Simulation summary

bare W(110), reaction Hf(NMe2)4 → Hf(NMe2)3* + NMe2* (Hf(NMe2)4 = tetrakis(dimethylamido)hafnium) at a full inhibitor layer of CF3C2H4SH (bound by CF3C2H4SH → C3H4SF3* + ½ H2; 6.1 per nm²), less one molecule per cell,, 1.48 nm² cell, gas at 10 Pa by transition-state theory on r2SCAN+rVV10 (remark: not checked against measurements; a surface atom is drawn up, over an unknown barrier; from a constrained structure, not a true saddle; the reference layer relaxed to a lower form; with estimated vibrations) => log10 of the frequency factor for reaction of the adsorbed molecule in s⁻¹ at 250 °C 8.2, log10(k/s⁻¹) from the adsorbed state at 250 °C -38.7
clean TiN (100) facet, reaction Mo(CO)6 → Mo(CO)5* + CO* at a full inhibitor layer of 1,2,4-triazole (bound by triazole → C2H2N3* + ½ H2; 5.6 per nm²), 1.78 nm² cell, gas at 10 Pa by transition-state theory on r2SCAN+rVV10 (remark: not checked against measurements; from a constrained structure, not a true saddle; its electronic state is in doubt; with estimated vibrations) => log10 of the frequency factor for reaction of the adsorbed molecule in s⁻¹ at 250 °C 10.6, log10(k/s⁻¹) from the adsorbed state at 250 °C -31.4
Ru(0001) (clean surface), reaction Hf(NMe2)4 → Hf(NMe2)3* + NMe2* (Hf(NMe2)4 = tetrakis(dimethylamido)hafnium) at a full inhibitor layer of octylphosphonic acid (bound by OctPO3H2 → PC8H18O3* + ½ H2; 5.7 per nm²), less one molecule per cell,, 1.57 nm² cell, gas at 10 Pa by transition-state theory on r2SCAN+rVV10 (remark: not checked against measurements; a surface atom is drawn up, over an unknown barrier; from a constrained structure, not a true saddle; the reference layer relaxed to a lower form; with estimated vibrations) => log10 of the frequency factor for reaction of the adsorbed molecule in s⁻¹ at 250 °C 8.6, log10(k/s⁻¹) from the adsorbed state at 250 °C -75.3
bare Cu(111), reaction Ru(tmm)(CO)3 → Ru(tmm)(CO)2* + CO* (Ru(tmm)(CO)3 = tricarbonyl(trimethylenemethane)ruthenium) at a full inhibitor layer of butanoic acid (bound by nPrCOOH → C4H7O2* + ½ H2; 6.1 per nm²), less one molecule per cell,, 1.48 nm² cell, gas at 10 Pa by transition-state theory on r2SCAN+rVV10 (remark: not checked against measurements; an unconfirmed saddle; the inhibitors move aside, over an unknown barrier; with estimated vibrations) => log10 of the frequency factor for reaction of the adsorbed molecule in s⁻¹ at 250 °C 12.6, log10(k/s⁻¹) from the adsorbed state at 250 °C -3.9